PBEsol on HSE06 geometries gives C at the O position next to N at the O position in alpha-Al₂O₃ (charge 0, spin 1/2, about C1 symmetry) an integrated spin density summed over all Al sites of 0.15 electrons, an integrated spin density summed over all C sites of 0.58 electrons, an integrated spin density summed over all N sites of 0.09 electrons and an integrated spin density summed over all O sites of 0.18 electrons.